DFT results

Q: What does MACE-MPA-0 (machine-learned potential) give for the (110) VRuCoGa surface [F-43m] (t<sub>film</sub> = 6.2 Å)?
A: The surface energy γ is 1.95 J m⁻².

Q: What does PBEsol give for HfAuIn [I4/mmm]?
A: The lowest optical-branch frequency at the BZ center (negative for an imaginary mode) is 45.71 1/cm.

Task: estimate the MS1 result for Cu<sub>Ni</sub> in HfNiP [P-6m2] (substitution level 1/12).
Answer: density of states within about 0.4 eV of the Fermi energy 0.460 states/eV per atom

Q: What does r²SCAN give for the (110) IrCo<sub>2</sub>Ni<sub>2</sub>Al<sub>5</sub> surface [P4mm] (t<sub>film</sub> = 6.1 Å)?
A: The density of states within about 0.2 eV of the Fermi energy is 0.438 states/eV per atom, the spin polarization near the Fermi level is -1.72 % and the largest single-site spin moment (m<sub>max</sub>) is 1.044 μ_B.

Task: estimate the HSE06 result for the (010) PbSnSTe surface [Cm] (t<sub>film</sub> = 8.6 Å).
Answer: average nearest-neighbour interatomic distance 2.732 angstrom, height difference between the highest and lowest nuclei in the film 6.738 angstrom and minimum interatomic distance 2.525 angstrom

Q: What does r²SCAN give for Mn3Fe6SiGe2 [Immm] (remark: doubtful: it includes the strain energy of another functional's geometry)?
A: The ΔH<sub>f</sub> is 0.03 eV per atom.

Task: estimate the MACE-MPA-0 (machine-learned potential) result for the (110) RuCoCuAl surface [F-43m] (t<sub>film</sub> = 8.2 Å).
Answer: surface energy γ 1.76 J m⁻²

Q: What does r2SCAN+SOC give for the (10-10) ZrIrP surface [P-62m] (t<sub>film</sub> = 11.0 Å)?
A: The density of states within about 0.2 eV of the Fermi energy is 0.385 states/eV per atom.

Q: What does SCAN+rVV10 give for a sheet of WSnS4 [C2/m] (1 layer) (remark: doubtful: it includes the strain energy of another functional's geometry)?
A: The ΔH<sub>f</sub> is -0.29 eV per atom.

Q: What does LAK give for the (100) AgBGeO<sub>4</sub> surface [I-4] (t<sub>film</sub> = 12.1 Å) (remark: doubtful: it includes the strain energy of another functional's geometry)?
A: The surface energy γ is 1.32 J m⁻².

Q: What does vdW-DF-cx give for a two-dimensional (2D) nanosheet of PbCdI4 [#12] (number of layers: 2)?
A: The electron affinity χ is 3.85 eV.

Task: estimate the r²SCAN result for La substituting for Ba in Ba2MgZn3Si4 [P-4m2] (1 in 8).
Answer: a 4.444 angstrom, c 10.71 angstrom, average bond length at the dopant site (16 nearest neighbors) 3.365 angstrom and relative change in volume per atom -1.008 %

Q: What does rMS-RPBEl give for a (100) film of SrO2 (about 10 Å thick, with S for the outermost O)?
A: The electron affinity χ is 2.64 eV.

Q: What does PBEsol give for the (010) surface of Rb2Na3Br5 [C2/m] (6.7 Å film)?
A: The electron affinity χ is 2.07 eV.

Q: What does PBEsol give for the (0001) surface of FeRh4Si2 [R-3m] (19.9 Å film)?
A: The surface energy γ is 1.99 J m⁻².

Q: What does HSE06 give for W<sub>3</sub>SeO<sub>12</sub> [C2]?
A: The calculated bandgap energy is 2.95 eV.